Calculated properties

At the DFT (r2SCAN) level, hexagonal Ge$_2$Si in P6$_3$/mmc shows an energy of formation of 0.7 eV/atom.
According to vdW-DF, hexagonal VC in P6$_3$/mmc (starting prototype: NiAs) has an energy of formation of -0.3 eV/atom. Experiment gives VC (cubic face-centered, Fm-3m) a formation enthalpy of -24.1 kcal/mol.
According to DFT (r2SCAN), In2BP2As in Cm has an energy of formation of -0.1 eV/atom.
According to LAK, monoclinic ordered Mg$_{0.25}$Hg$_{0.25}$Zn$_{0.375}$Cd$_{0.125}$S in Pm (remark: doubtful: it includes the strain energy of another functional's geometry) has an energy of formation of -0.9 eV/atom.
According to RPA@r2SCAN, trigonal SiC in P3m1 has an energy of formation of -0.3 eV/atom. In the lab, SiC (cubic, F-43m) shows a formation enthalpy of -0.337 eV/atom.
According to RPA@r2SCAN, rhombohedral LiAuBr$_2$ in R$\bar{3}$m has an energy of formation of -1.0 eV/atom.
At the DFT (r2SCAN) level, orthorhombic Ag$_5$Ge in Amm2 shows an energy of formation of 0.1 eV/atom.
According to MACE-MPA-0 (machine-learned potential), tetragonal Ti$_4$FeAl$_5$ in P4/mmm has an energy of formation of -0.4 eV/atom.
According to DFT (PBEsol), orthorhombic MnNi$_3$Co$_2$ in Amm2 has an energy of formation of 0.0 eV/atom.
According to DFT (r2SCAN), monoclinic ordered Cd$_{0.4}$Hg$_{0.2}$Mg$_{0.4}$S$_{0.8}$Se$_{0.2}$ in C2 (ordering with C2 symmetry, 56% of pairs unlike) has an energy of formation of -0.9 eV/atom.
At the rev-vdW-DF2 level, monoclinic HfPt$_2$S$_6$ in C2/m shows an energy of formation of -0.9 eV/atom.
According to DFT (PBEsol), tetragonal Li$_2$O in P4$_2$/mnm has an energy of formation of -1.8 eV/atom. In the lab, Li2O (cubic, Fm-3m) shows a formation enthalpy of -597.9 kJ/mol (298.15 K).
At the WC level, monoclinic NaHgS in C2/m shows an energy of formation of -0.6 eV/atom.
At the DFT (r2SCAN) level, orthorhombic Ca$_2$FeCuO$_4$ in Cmmm shows an energy of formation of -2.2 eV/atom.
According to DFT (PBEsol), LaAlBi2 in P6/mmm has an energy of formation of -0.5 eV/atom.
At the optB88-vdW level, rhombohedral BiSb$_3$Te$_3$ in R$\bar{3}$m (remark: doubtful: it includes the strain energy of another functional's geometry) shows an energy of formation of -0.1 eV/atom.
According to SCAN, rhombohedral Rh$_3$Tl$_4$ in R$\bar{3}$m (remark: doubtful: it includes the strain energy of another functional's geometry) has an energy of formation of 0.1 eV/atom.
According to MACE-MPA-0 (machine-learned potential), monoclinic ordered Mg$_{0.5}$Cd$_{0.5}$Zn$_2$P$_2$ in C2/m has an energy of formation of -0.2 eV/atom.
At the DFT (PBEsol) level, tetragonal AgNaZnSiTe$_4$ in I$\bar{4}$ shows an energy of formation of -0.2 eV/atom.
At the SevenNet-l3i5 (machine-learned potential) level, orthorhombic Ti$_3$Ir$_2$NiIn$_2$Si in Amm2 shows an energy of formation of -0.6 eV/atom.
According to DFT (r2SCAN), tetragonal HfGeO$_4$ in I$\bar{4}$m2 (remark: doubtful: two programs disagree under PBEsol) has an energy of formation of -2.7 eV/atom.
At the DFT (r2SCAN) level, MgMnAu2 in Fm-3m shows an energy of formation of -0.5 eV/atom.
At the DFT (r2SCAN) level, monoclinic AgRhSi$_2$ in P2$_1$/m (remark: doubtful: it includes the strain energy of another functional's geometry) shows an energy of formation of -0.2 eV/atom.
According to optPBE-vdW, tetragonal Ni$_2$PdCuIn$_8$ in P422 has an energy of formation of -0.1 eV/atom.
At the LAK level, monoclinic C$_2$H$_2$Cl$_4$ in P2$_1$/c (remark: doubtful: it includes the strain energy of another functional's geometry) shows an energy of formation of -0.4 eV/atom.
At the PET-MAD-S 1.6 (machine-learned potential) level, CsKH2Br4 in I422 shows an energy of formation of -1.2 eV/atom.
According to rMS-RPBEl, Pb2SnS2Te in I4/mmm has an energy of formation of -0.3 eV/atom.
At the mBEEF level, ZnRhSi2 in P4/nmm (remark: doubtful: it includes the strain energy of another functional's geometry) shows an energy of formation of -0.2 eV/atom.
According to DFT (r2SCAN), rhombohedral Pd$_4$In$_3$ in R$\bar{3}$ has an energy of formation of -0.6 eV/atom.
According to SOGGA, rhombohedral Ga$_4$Al$_3$As$_7$ in R3 has an energy of formation of -0.3 eV/atom.
According to DFT (r2SCAN), cubic IrIn$_2$ in Fm$\bar{3}$m has an energy of formation of -0.3 eV/atom.
According to DFT (r2SCAN), cubic TiCu$_3$ in Fm$\bar{3}$m has an energy of formation of -0.1 eV/atom.